DFT results

[DFT (PBEsol)] ZB gallium arsenide, Moᵢ migration, path: the lowest for long-range travel, charge 0 (remark: a change of spin could lower the barrier; the same calculation in r2SCAN missed its lab check): migration volume (positive if pressure raises the barrier) = 18.8 Å³, slope of the migration barrier with tensile biaxial strain in the (001) plane (minimum over orientations) = -108 meV/%, slope of the migration barrier with tensile biaxial strain in the (001) plane (maximum over orientations) = -53 meV/%, slope of the migration barrier with tensile strain under uniaxial stress along [110] (minimum over orientations) = -66 meV/%, slope of the migration barrier with tensile strain under uniaxial stress along [110] (maximum over orientations) = -13 meV/%
[DFT (r2SCAN)] bixbyite yttrium oxide, Zn_Y, Y site, CN = 6 (O), d_avg = 2.28 Å, M = 1 μB (q = 0), 0 μB (q = -1) (remark: the same atoms are lower as another defect; the host also self-traps holes; from an extrapolated curve; such barriers missed their lab check, and real ones can be far lower): classical capture barrier from the configuration-coordinate curves (hole capture at charge -1) = 0.02 eV, Marcus capture barrier (hole capture at charge -1) = 0.03 eV
[DFT (r2SCAN)] amorphous In-Ga-Zn oxide (In:Ga:Zn = 2:3:1), O atom (bonded to 2 In and 1 Ga at 1.83 to 2.19 Å), defect-free, quenched sample 6 (remark: such values missed their lab check; a learned potential made the glass): quadrupole coupling C_Q of ¹⁷O = 5.50 MHz, field-gradient asymmetry η = 0.30
[PBEsol ΔSCF on r²SCAN+rVV10 geometries] amorphous Al₂O₃ with 7.2 F atoms/nm², surface Al atom (bonded to F and 4 O, and to C of the adsorbate; 1.7 Å below the adsorbate-free surface's top heavy atom) beside intact adsorbed Pt(MeCp)Me3, coverage 0.90 × 10¹⁴ cm⁻² (remark: its lab check passed, but had no case like this; one small patch, and a learned potential made the glass; the surface is metastable, as it has a lower form; its calibration, in a metal, may not carry over): core-level Al 2p3/2 binding energy (from the vacuum level of the adsorbate-free surface, calibrated to one measured line) = 81.07 eV
[TASK on r²SCAN geometries] Nb-doped In₂O₃ (Ia-3, 4.8×10²⁰ cm⁻³, 1.56% of In sites substituted), neutral dopant in a periodic supercell, site coordinated by 6 O, undoped r2SCAN lattice parameters, site symmetry 2, without SOC (remark: the same calculation in HSE06 missed its lab check; the Fermi level is uncertain): Fermi level above the valence band edge = 3.754 eV, rise of the absorption edge = 1.105 eV
[ωB97M-V//r²SCAN+rVV10] amorphous SiO₂ slab with an areal density of 4.1 OH per nm², etch step (*O)2Si(OH)2 + HF(g) → (*O)2SiF(OH) + H2O(g) (HF replacing OH), Si site, starting Si-O bonds (Å): 1.60, 1.63, 1.64, 1.64, cell 1.45 nm² (remark: r2SCAN+rVV10 missed its lab check on barriers; one patch of a glass that a learned potential made; one site of one small amorphous model; the surface is metastable, as it has a lower form): activation barrier (from the adsorbed state) = 1.05 eV
[HISS] interstitial H near the SiO₂/GaN(11̄00) interface, 1.3 Å deep on the GaN side of interface 2, q = +1 bonds to 1 N, q = -1 bonds to 3 Ga (remark: one site in one model; a metastable level in HSE06; the H stays a proton, with its electrons on the stack's own atoms; the same calculation in HSE06 missed its lab check): transition level above valence band of GaN (+1/0) = 3.59 eV
[DFT (r2SCAN)] Zn₂SnO₄ (P₄₁₂₂) doped to 3.1×10²¹ cm⁻³ with W on the Zn sublattice (12.5% of sites), neutral dopant in a periodic supercell, site coordinated by 6 O, undoped r2SCAN lattice parameters, site symmetry 2, without SOC (remark: the same calculation in HSE06 missed its lab check): optical effective mass of the electrons = 0.643 m_e, unscreened plasma energy = 2.57 eV
[B3LYP-D4/C-PCM with no outer waters] dication [Hg(C₂H₃N₃)₂(H₂O)₃]²⁺ in water, distorted square pyramidal, singlet, ligand bound by 2 ring N, protonated at ring N ×2; ligand, in any protonation state: 1,2,4-triazole (remark: a structure keeps a stray imaginary mode): highest harmonic wavenumber = 3844 cm-1
[r²SCAN+rVV10] freestanding (011)-oriented monoclinic Hf₀.₅Zr₀.₅O₂ (P21/c) thin film with a thickness of 8 cation layers, alternating Hf and Zr planes, 1 HCl adsorbed per 38 Å² cell on each surface (remark: not checked against measurements; sensitive to the arrangement of H; the k-mesh can miss a band edge): ionisation energy (face with the higher vacuum level) = 8.04 eV, ionisation energy (face with the lower vacuum level) = 7.95 eV, electron affinity (face with the higher vacuum level) = 3.66 eV, electron affinity (face with the lower vacuum level) = 3.57 eV, calculated band gap (counting any surface states) = 4.38 eV
[DFT (r2SCAN)] 4H-SiC (P63mc), B on C's site next to Ga on Si's site, in its lowest form at each charge (remark: not checked against measurements): relaxation volume (charge 0) = 8.7 Å³, slope of the formation energy with tensile biaxial strain in the (001) plane (charge 0) = -172 meV/%, slope of the formation energy with tensile strain under uniaxial stress along [100] (charge 0, minimum over orientations) = -148 meV/%, slope of the formation energy with tensile strain under uniaxial stress along [100] (charge 0, maximum over orientations) = -29 meV/%
[DFT (r2SCAN)] amorphous indium gallium zinc oxide with an atomic ratio of In:Ga:Zn = 1:2:1, O atom (bonded to 3 In and 1 Zn at 1.96 to 2.39 Å), defect-free, melt-quenched sample 8 (remark: such values missed their lab check; a learned potential made the glass; the sign means little, as η is near 1): quadrupole coupling C_Q of ¹⁷O = -2.21 MHz, field-gradient asymmetry η = 0.93
[r²SCAN ΔSCF on r²SCAN+rVV10 geometries] O-precovered Ru(0001) (0.25 ML, hcp sites, 2×2), Cl atom (bonded to 3 Ru of the surface; one of 2 alike) of reacted WCl6 (split into Cl4W (on O and Ru) and 2 × Cl (on Ru)), coverage 0.99 × 10¹⁴ cm⁻² (remark: its lab check passed, but had no case like this; other products may be lower): core-level Cl 2p3/2 binding energy (from the Fermi level, calibrated to one measured line) = 198.34 eV
[r²SCAN-D4//ωB97X-D3(BJ)] the gas-phase insertion TaH3Cp2 + GeH2 → TaH2(GeH3)Cp2 (remark: the same calculation in ωB97M-V missed its lab check on transition metals' reaction enthalpies): reaction enthalpy at 298 K = -223.1 kJ/mol
[ωB97M-V//ωB97X-D3(BJ)] gas-phase abstraction W((CH3)3CN)2(N(CH3)2)2 + CH3 → W((CH3)3CN)2(CH3NCH2)(N(CH3)2) + CH4 (remark: this method missed its lab check on activation energies): activation enthalpy at 298 K (from separated reactants, doublet path) = 32.5 kJ/mol
[DFT (PBEsol)] a single Ni adatom on W(110) under 1.5% of biaxial compression (remark: not checked against measurements): hopping diffusion barrier in the easiest direction = 0.509 eV
[DFT (r2SCAN)] m-hafnium oxide, Sc_Hf–Sc_Hf center, most stable geometry for each charge state (remark: the pair may not be bound; its two charges lie on unlike sites or axes; not checked against measurements): transition level above valence band (0/-2) = 0.41 eV, pressure coefficient of the transition level's height above the valence band (0/-2) = 8 meV/GPa, pressure coefficient of the transition level's depth below the conduction band (0/-2) = -2 meV/GPa
[HISS] rutile titanium dioxide, Mo_Ti, net spin moment: 1 μB for charge +1, 2 μB for charge 0 (remark: depends on the cell's size): mass-weighted displacement ΔQ between the charge states (+1/0) = 2.39 amu^½ Å, largest displacement of an atom between the charge states (+1/0) = 0.12 Å
[ωB97M-V/SMD//B3LYP-D4] second transition state in the aqueous cleavage of the Si-O bond of SiF-O at a corner of the prism Si6O9, on the edge between its two triangles, whose other corners bear H (a cluster model of SiO2) by OH⁻, 3 further explicit waters, etchant at 1 mol/L, associative path; at this point: Si-O breaks: Si-O Wiberg bond order (bond to the leaving group) = 0.19, intrinsic atomic orbital charge on the central Si = 1.94 e, intrinsic atomic orbital charge on the leaving O = -1.03 e
[r²SCAN+rVV10] β-Si₃N₄(0001) covered with NH₂ (6.0 nm⁻²) and NH (6.0 nm⁻²), band of the N-H stretch of hydrogen-bonded NH bonded to two Si (one mode per cell) at the reacting site after the step Ru(chd)(CO)3 → Ru(chd)(CO)2* + CO (chd = 1,3-cyclohexadiene), slab model with a cell area of 1.5 nm² (remark: such values missed their lab check in r2SCAN+rVV10; the product may have lower forms): harmonic wavenumber = 3507 cm-1, harmonic wavenumber with D in place of H = 2563 cm-1
[hybrid DFT (HSE06)] InAlP2 (P-4m2), Nb on Al's site (remark: a charge may not be stable): highest stable charge = 2 e
[LC-ωPBE-D3(BJ)/SMD//B3LYP-D4 with no outer waters] [WO₂(OH)₂(H₂O)₂](aq) + C₂H₄O₂(aq) = [WO₂(C₂H₃O₂)(OH)(H₂O)₂](aq) + H₂O, ligand, in any protonation state: acetate (remark: not checked against measurements, and ωB97M-V/SMD's mean absolute error on binding constants is 9.3 log units): log10 of the equilibrium constant at 25 °C = -0.6
[DFT (r2SCAN)] a-In-Zn-O (In:Zn = 5:1) containing an O_i defect, relative to (1/2)O₂ with EF at the CB minimum, site whose relaxed q = 0 state is a peroxy group, bonds in Å: first O to Zn 1.95 and In 2.36, second O to Zn 2.12 and In 2.15 (remark: a learned potential made the glass; not checked against measurements, and a related check on crystals missed; one site in one model; includes a lasting rearrangement of the glass): formation energy (charge -2) = -0.49 eV
[RPBE//rev-vdW-DF2] surface step Al(CH₃)Cl₂* → AlCl₂* + CH₃* on aluminum/copper-terminated θ-CuAl₂(101) (remark: this method puts whole depositions too far uphill): reaction energy (each species adsorbed separately) = 0.14 eV
[PBEsol on rescaled r²SCAN geometries] MoP (molybdenum phosphide) (P6̄m2), freestanding 1.13-nm-thick (112̄0)-oriented thin film, slab of 7 atomic layers, ordered O adlayer (5.6 atoms/nm²) on the top surface, 300 K, transport along [11̄00] (remark: not checked against measurements; functionals differ widely on its moments; for the clean film: very sensitive to the Fermi level): ratio to the clean film's ballistic conductance (along the same crystal direction) = 1.09
[rev-vdW-DF2] bare Rh(111) substrate, ordered monolayer of the thiol C6H6S (R-SH → RS* + ½ H2, R = phenyl), surface density 4.6 molecules per nm², 2 in each cell (remark: this kind of calculation missed its lab check): monolayer thickness (from the uncoated surface's top atom to the molecules', not counting H) = 6.1 Å
[r²SCAN on HSE06 geometries] monoclinic ZrO2 (P21/c), Cl on O's site next to F on O's site, charge +1, spin 1/2, on the O site with 3 Zr at a mean 2.09 Å and the O site with 3 Zr at a mean 2.09 Å, about C1 symmetry, nucleus: O with 4 Zr at 2.14 to 2.27 Å, 2.17 Å from the atom with the most spin: quadrupole coupling eQVzz/h of ¹⁷O = -0.78 MHz, net spin on the atom (in its Voronoi cell) = 0.033 electrons
[hybrid DFT (HSE06)] GaAlSb₂ (P4̄m2), vanadium substituting for Ga, ordered alloy (remark: this method missed its lab check): highest stable charge = 0.00 e, lowest stable charge = -1 e
[optB88-vdW//rev-vdW-DF2] Ta(CH₃)₃Cl₂* → Ta(CH₃)₃Cl* + Cl* step on Al-terminated Al₃Ta(110) at a CH₃CH(CH₂)CH₃ precoverage of 3.6 nm⁻², periodic surface cell of 1.4 square nanometres (remark: the same calculation in rev-vdW-DF2 missed its lab check on clean surfaces' barriers; the barrier may be too high, as the path starts above the reactants' lowest state; the saddle has no imaginary mode on a rigid slab; the layer rearranges into a higher form than its reference, and a lower one may exist; it binds differently on the clean surface): energy of the transition state less that on the clean surface, both relative to the gas = 0.74 eV
[hybrid DFT (HSE06)] Ga₃AlP₄ (P4̄3m), La_Ga, ordered alloy: only stable charge = 0.00 e
[r²SCAN+rVV10//rev-vdW-DF2] reaction 2 Cu(s) + Cu(P(CH3)3)Cp(g) → Cu3P(s) + 9/2 C(s) + 7/2 CH4(g) (remark: this method missed its lab check, putting depositions too far uphill): electronic reaction energy = -3.68 eV, reaction free energy with each gas at 1 bar (200 °C) = -5.17 eV, reaction free energy with each gas at 1 bar (300 °C) = -5.45 eV, reaction free energy with each gas at 1 bar (400 °C) = -5.71 eV
[RPBE//r²SCAN+rVV10] clean NiO(100) surface, etch step *OH + *OH → *O + H2O(g) (H2O forming from OH and a neighbouring OH; once the site has reacted with 2 HBr), in-plane supercell area: 1.38 nm2 (remark: not checked against measurements; no Hubbard U; other bonds change too; the initial surface may have a lower form): reaction energy (to the separated products) = 0.08 eV